According to HSE06 hybrid DFT, Al on Y's site next to a vacancy of O in cubic Y2O3 in Ia-3 (charge +1, spin 1/2, on the Y site with 6 O at a mean 2.28 Å, about C1 symmetry) has a total spin-up minus spin-down population of the Al atoms of 0.03 electrons, a total spin-up minus spin-down population of the O atoms of 0.30 electrons and a total spin-up minus spin-down population of the Y atoms of 0.68 electrons. According to DD-PBE0 on HSE06 geometries, calcium replacing aluminum (Ca_Al) in α-alumina in R-3c (charge state +2, total spin 3/2, approximate point group C3) (remark: the ground state is unsure) has a total spin-up minus spin-down population of the Al atoms of -0.05 electrons, a total spin-up minus spin-down population of the Ca atoms of 0.04 electrons and a total spin-up minus spin-down population of the O atoms of 3.01 electrons. At the r2SCAN on HSE06 geometries level, Zr on Al's site next to a vacancy of N in wurtzite AlN in P63mc (charge +1, spin 1/2, about Cs symmetry) shows a total spin-up minus spin-down population of the Al atoms of 0.33 electrons, a total spin-up minus spin-down population of the N atoms of 0.22 electrons and a total spin-up minus spin-down population of the Zr atoms of 0.45 electrons. According to r2SCAN on HSE06 geometries, a titanium–aluminum defect pair (Ti_Hf–Al_Hf) in hafnium oxide in Pca2_1 (charge state 0, total spin 1/2, approximate point group C1) (remark: a lower, rearranged state exists; the electron may be partly the host's own) has a total spin-up minus spin-down population of the Al atoms of -0.01 electrons, a total spin-up minus spin-down population of the Hf atoms of -0.01 electrons, a total spin-up minus spin-down population of the O atoms of 1.03 electrons and a total spin-up minus spin-down population of the Ti atoms of -0.01 electrons. At the PBEsol on HSE06 geometries level, Al on Hf's site next to La on Zr's site in HfZrO4 in Pc (polar orthorhombic phase, Hf and Zr in alternate (001) planes, charge -1, spin 1/2, about C1 symmetry) (remark: this charge is never the stable one) shows a total spin-up minus spin-down population of the Al atoms of 0.00 electrons, a total spin-up minus spin-down population of the Hf atoms of 0.00 electrons, a total spin-up minus spin-down population of the La atoms of 0.01 electrons, a total spin-up minus spin-down population of the O atoms of 1.00 electrons and a total spin-up minus spin-down population of the Zr atoms of -0.01 electrons. At the HSE06 hybrid DFT level, a fluorine–aluminum defect pair (F_O–Al_Ti) in rutile titanium dioxide (charge state -1, total spin 1/2, approximate point group C1) shows a total spin-up minus spin-down population of the Al atoms of 0.00 electrons, a total spin-up minus spin-down population of the F atoms of 0.00 electrons, a total spin-up minus spin-down population of the O atoms of 0.05 electrons and a total spin-up minus spin-down population of the Ti atoms of 0.95 electrons. At the HSE06 hybrid DFT level, Al on Ga's site next to Ti on Ga's site in beta-Ga2O3 in C2/m (charge 0, spin 1/2, on the Ga site with 6 O at a mean 2.00 Å and the Ga site with 6 O at a mean 2.00 Å, about C1 symmetry) shows a total spin-up minus spin-down population of the Al atoms of 0.00 electrons, a total spin-up minus spin-down population of the Ga atoms of 0.01 electrons, a total spin-up minus spin-down population of the O atoms of 0.07 electrons and a total spin-up minus spin-down population of the Ti atoms of 0.90 electrons. At the r2SCAN on HSE06 geometries level, a sodium–aluminum defect pair (Na_i–Al_Si) in low quartz (silica) (charge state -1, total spin 1/2, approximate point group C1) (remark: this charge is never the stable one) shows a total spin-up minus spin-down population of the Al atoms of 0.00 electrons, a total spin-up minus spin-down population of the Na atoms of 0.00 electrons, a total spin-up minus spin-down population of the O atoms of 0.43 electrons and a total spin-up minus spin-down population of the Si atoms of 0.56 electrons. At the HSE06 hybrid DFT level, a fluorine–aluminum defect pair (F_i–Al_Ga) in gallium nitride (0 charge state, S = 1/2, symmetry close to Cs) (remark: this charge is never the stable one) shows a total spin-up minus spin-down population of the Al atoms of 0.00 electrons, a total spin-up minus spin-down population of the F atoms of 0.08 electrons, a total spin-up minus spin-down population of the Ga atoms of -0.01 electrons and a total spin-up minus spin-down population of the N atoms of 0.93 electrons. According to r2SCAN on HSE06 geometries, a fluorine–aluminum defect pair (F_i–Al_Zr) in monoclinic zirconia in P2_1/c (charge state -1, total spin 1/2, approximate point group C1) (remark: this charge is never the stable one) has a total spin-up minus spin-down population of the Al atoms of 0.00 electrons, a total spin-up minus spin-down population of the F atoms of 0.00 electrons, a total spin-up minus spin-down population of the O atoms of 1.03 electrons and a total spin-up minus spin-down population of the Zr atoms of -0.04 electrons.